Computed values

When Ag2ZnF6 (P21/c) is calculated with r2SCAN shifted to the HSE06 gap, the refractive index in the long-wavelength limit is 1.83, the electronic contribution to the dielectric constant is 3.34, the n at 589 nm is 2.01, the Δn(λ → ∞) is 0.439, the refractive-index anisotropy at 589 nm is 0.640 and the Abbe value is 3.8.

We ran r2SCAN shifted to the HSE06 gap on AlC₄LiN₈Sr₂ (C2/c) and found that its refractive index in the long-wavelength limit is 1.80, its electronic contribution to the dielectric constant is 3.23, its n at 589 nm is 1.83, its Δn(λ → ∞) is 0.558, its refractive-index anisotropy at 589 nm is 0.601 and its Abbe value is 35.